Computed values

- Y₅Ag₂Sb in No. 140: r2SCAN ρλ along the worst axis 32.2 ×10⁻¹⁶ Ω m²